Calculated properties

Task: estimate the SCAN result for IrO2 (No. 136).
Answer: mean density of states in a window of roughly ±0.4 eV centred on EF 0.463 states/eV per atom

Task: estimate the PET-OMat-S (machine-learned potential) result for Si4C3Sn (No. 8).
Answer: V/N 14 Å^3/atom